Computed values

formula	case	method	remark	energy of absorption of sulfur with respect to gaseous H2S minus H2 (negative when exothermic) [eV]	energy with respect to surface-adsorbed S [eV]
subsurface S interstitial in Al(111)	2.0 S atoms/nm², most stable site 2.15 to 4.3 Å deep	r2SCAN+rVV10 on rescaled rev-vdW-DF2 geometries	the same calculation in rev-vdW-DF2 missed its lab check on pure metals; a host atom moved far off its site	1.85	3.74